Calculated properties

Crystal, System, Theory, Remark, "Surface reaction energy ΔE, each adsorbate in its own cell [eV]"
reaction Ru(Me-amd)2(CO)2* → Ru(CH3NC(CH3)NCH2)(Me-amd)(CO)2* + H* on Ru(10-15), "Me-amd: N,N'-dimethylacetamidinate", RPBE//rev-vdW-DF2, this method puts whole depositions too far uphill, -0.15
elementary step Mo(CO)2* → Mo(CO)* + CO* on Mo(110) at an N precoverage of 10.7 nm⁻², 1.12 nm² cell, optB88-vdW//rev-vdW-DF2, this method puts whole depositions too far uphill; the surface itself rearranges; the layer has a lower arrangement that the search missed, -0.48